DFT results

compound  space group  system  functional  remark  result
BaSr₂Ca₄  P3m1  -  DFT-PBEsol  -  lowest optical phonon at the zone centre (negative if imaginary) 19.81 cm⁻¹
Mg2Al2Se3Te2  P-3m1  neutral Al-on-Mg antisite, 36-atom cell  PBE0  -  calculated gap between filled and empty levels 0.000 eV
NaGaSe₂  I4̄2d  -  r2SCANh  -  volume 26 Å³/atom
Zr₂TiN₂  C2/m  (010) face, 6.9 Å film  PET-OMAD-S (machine-learned potential)  -  surface energy 1.6 J/m2
LuY₂Fe₆Co₃  R3̄m  -  DFT (r2SCAN)  -  formation energy -0.1 eV/atom
TiAl₃N₄  I4/mmm  neutral Al_Ti center, 40-atom cell, from the pure elements  TPSS  doubtful: it includes the strain energy of another functional's geometry  formation energy -0.3 eV
fluorite calcium difluoride  -  Ni_Ca center, 1 in 8  DFT-PBEsol  doubtful: the run may have ended in a false, metastable or unconverged electronic or spin state  substitution energy 8.6 eV
Co3Cu  R-3m  (11-20) surface, 7.4 Å film  DFT (r2SCAN)  -  magnetic moment 1.4 μB/atom
Sr₂BiF₂  I4/mmm  -  PET-MAD-S 1.6 (machine-learned potential)  without LO-TO splitting  highest zone-center phonon 315 cm-1
Mg₂Rh₃In  Cmmm  (010) face, 13.2 Å film  hybrid DFT (HSE06)  -  work function 4.3 eV
AcHBrI  R3m  Cl_Br center, 1 in 7  MS-B86bl  doubtful: it includes the strain energy of another functional's geometry  substitution energy -0.4 eV
CrCo2Zn2  I4/mmm  neutral H interstitial, 25-atom cell  hybrid DFT (HSE06)  -  density of states within about 0.4 eV of the Fermi level 0.411 states/eV per atom